1. Na2SiO2(OH)2·4H2O (P-1): DFT-HSE06 computed band-gap energy 6.41 eV
2. Mg2CuAg (P4/mmm): DFT-r2SCAN computed band-gap energy 0.00 eV
3. Li3USn2S6 (C2/m): DFT-HSE06 computed band-gap energy 1.46 eV
4. B2Rh5Sc2W (P4/mbm): DFT-r2SCAN computed band-gap energy 0.00 eV
5. Sn3(P2O7)2 (P-1): DFT-HSE06 computed band-gap energy 4.56 eV
6. Ba4Fe2PtO10 (Cmce): DFT-HSE06 computed band-gap energy 0.92 eV
7. Y6PtSe3S2 (C2/m): DFT-HSE06 computed band-gap energy 0.00 eV
8. CuNaSe3Th (Cmcm): DFT-HSE06 computed band-gap energy 2.34 eV